LDA run on AlGaAsSb in Cc finished: bulk modulus K = 64 GPa
GGA-PBEsol run on rock salt lanthanum antimonide in Fm-3m finished: bulk modulus K = 58 GPa [observed: bulk modulus = 71.5 GPa]
PET-OMat-S (machine-learned potential) run on Cd6S3Se2Te in R3m finished: bulk modulus K = 46 GPa
GGA-PBEsol run on CdZn5S4Se2 in P3m1 finished: bulk modulus K = 70 GPa
HSE run on AuSnAs in P3m1 finished: bulk modulus K = 85 GPa
r²SCAN run on Cr3FeAl4 in P4/mmm (remark: not the ground state) finished: bulk modulus K = 129 GPa
GGA-PBEsol run on SnHgS2 in R-3m finished: bulk modulus K = 25 GPa
HISS run on CsNa2ScCl6 in R3 finished: bulk modulus K = 15 GPa
GGA-PBEsol run on Rh4Cu in I4/m finished: bulk modulus K = 267 GPa
GGA-PBEsol run on Y3NO3 in R-3m finished: bulk modulus K = 142 GPa
r²SCAN run on Ca2SeTe in P-6m2 finished: bulk modulus K = 35 GPa
PET-OMAD-S+D3(BJ) (machine-learned potential) run on KTlTe2 in I4/mcm finished: bulk modulus K = 24 GPa
MACE-MPA-0+D3(BJ) (machine-learned potential) run on MgZn5Se6 in P3m1 finished: bulk modulus K = 63 GPa
PET-MAD-S 1.6 (machine-learned potential) run on Ga2Al4P3N3 in P3m1 finished: bulk modulus K = 124 GPa
HSE06+D3(BJ) run on IrSnSe4 in C2/m finished: bulk modulus K = 62 GPa
PET-OMAD-S (machine-learned potential) run on Mg3Ir2RhGa3 in P-62m finished: bulk modulus K = 126 GPa
r²SCAN run on WPd2 in Immm finished: bulk modulus K = 262 GPa
GGA-PBEsol run on Ag3SF in R3 finished: bulk modulus K = 58 GPa
SevenNet-l3i5 (machine-learned potential) run on TaRuFeZn in F-43m finished: bulk modulus K = 230 GPa
GGA-PBEsol run on Sc3NiAu2 in P4/mmm finished: bulk modulus K = 117 GPa
HSE run on CsRbSe in F-43m finished: bulk modulus K = 14 GPa
GGA-PBEsol run on WMoRuCu in Pmm2 finished: bulk modulus K = 279 GPa
GGA-PBEsol run on Be3Cd2STe4 in Cm finished: bulk modulus K = 54 GPa
HSEsol run on CaRhNiSi2 in I-4m2 finished: bulk modulus K = 133 GPa
MACE-MPA-0 (machine-learned potential) run on Hf2OSe in R3m finished: bulk modulus K = 163 GPa
SevenNet-l3i5 (machine-learned potential) run on InAl5As3Bi3 in P3m1 finished: bulk modulus K = 43 GPa
GGA-PBEsol run on SnSi5 in I-4m2 finished: bulk modulus K = 82 GPa
PET-MAD-S 1.6 (machine-learned potential) run on Zr2Ti3MoC6 in P4/mmm finished: bulk modulus K = 235 GPa
HSE06+D3(BJ) run on NbIO4F2 in P1 finished: bulk modulus K = 24 GPa
PET-MAD-S 1.6 (machine-learned potential) run on BaGaAlSe4 in P4/nbm finished: bulk modulus K = 29 GPa
MACE-MPA-0 (machine-learned potential) run on Ba3SrNi4Si4 in I4mm finished: bulk modulus K = 27 GPa
r²SCAN run on InAlPSb in P-4m2 finished: bulk modulus K = 62 GPa